Calculated properties

[r²SCAN+rVV10 shifted to the HSE06 gap] RbKFe2S4 (space group C2, No. 5): nb(589 nm) = 2.32, index of refraction at 589 nm approximately perpendicular to the bc-plane = 2.39, RI at 589 nm (5° from the c axis) = 2.72
[r2SCAN] V4MoCr3 (space group Pmmm): K0 = 135 GPa
[r²SCAN+rVV10] C16H13ClO2 (space group P21, No. 4): main component Vzz of the EFG tensor at Cl = 34.5 ×10²¹ V/m², asymmetry parameter of the electric field gradient at Cl = 0.11, absolute value of eQV_zz/h at the chlorine nucleus = 68.1 MHz, highest Cl NQR frequency = 34.1 MHz
[r²SCAN+U] KMn3FeO8 (space group Cm, No. 8): E_hull = 0.0 meV atom⁻¹, density ρ = 4.60 g cm⁻³
[r²SCAN+U] LaCuFeO4(O2) (space group P1, No. 1): cell volume per atom = 13.8 A^3/atom
[r2SCAN] Y3Rh9Sn3B2 (space group P-62m, No. 189), Mössbauer signal from 119Sn nuclei: Sn Mössbauer shift δ (w.r.t. CaSnO3 or SnO2) = 1.37 mm/s, ΔEQ(Sn) = -0.73 mm/s, main component Vzz of the EFG tensor at Sn = 8.43 ×10²¹ V/m², asymmetry parameter of the electric field gradient at Sn = 0.49
[r²SCAN+rVV10] Ra2GeTe2Se2 (space group P21/m, No. 11): first-neighbor distance r(Ge–Se) = 2.36 Å, first-neighbor distance r(Ge–Te) = 2.58 Å, first-neighbor distance r(Ra–Se) = 3.39 Å
[r2SCAN] Ti3MoGa2C2 (space group P3m1): first-neighbor distance r(Ti–C) = 2.09 Å, first-neighbor distance r(Mo–C) = 2.12 Å, first-neighbor distance r(Mo–Ga) = 2.78 Å, first-neighbor distance r(Ti–Ga) = 2.80 Å
[r²SCAN + SOC] BaCa2Sb2 (space group P-3m1, No. 164): valence-band spin-splitting energy = 0.00 meV, valence-band spin-splitting coefficient α = 0.00 eV Å, CB spin splitting = 0.00 meV, spin-splitting coefficient α for conduction electrons = 0.00 eV Å
[r2SCAN] CoNi2Rh (space group I4/mmm, No. 139): main component Vzz of the EFG tensor at Co = -1.95 ×10²¹ V/m², asymmetry parameter of the electric field gradient at Co = 0.00, absolute value of eQV_zz/h at the cobalt nucleus = 19.8 MHz, highest Co NQR frequency = 4.23 MHz, main component Vzz of the EFG tensor at Ni = -2.27 ×10²¹ V/m², asymmetry parameter of the electric field gradient at Ni = 0.00
[r2SCAN] TmAsS (space group Pnma): cell volume per atom = 19.9 A^3/atom
[r2SCAN] La2Pd2AsP (space group P-6m2): absorptance averaged over the solar spectrum in the opaque limit = 55 %, T_lum (film thickness 10 nm) = 27 %, width of the hyperbolic frequency range = 0.00 eV, mean ε2 over 800–2500 nm (interband only, no Drude term) = 4.7